Compound & Case & Method & Remark & OH displacement along the outward normal at t = 62.18 fs [Å] & OH displacement along the outward normal at t = 76.51 fs [Å] \\
\hline
initially bare amorphous HfO2, then modified (added HF: 2.5 per nm²) & recoil ejection of OH from the surface, kick along the outward normal to the group OH as a whole, which has 3 O-Hf bonds to the surface and whose O lies 1.76 Å below the highest atom, 1.19 nm² cell at 0 K, one trajectory after a recoil of 8.592 eV & r2SCAN molecular dynamics & a learned potential made the glass & 3.52 & 4.03 \\